1. Al10Ga2SiAs5Sb6 (Cm), close pair: r2SCAN shortest distance between the two Si atoms 3.984 Å
2. W4SiSe7 (C2/m), middle pair: r²SCAN+rVV10 shortest distance between the two Si atoms 2.612 Å
3. strontium gallium aluminum silicide (Sr2Ga6Al7Si) (P1), far pair: r2SCAN shortest distance between the two Si atoms 4.148 Å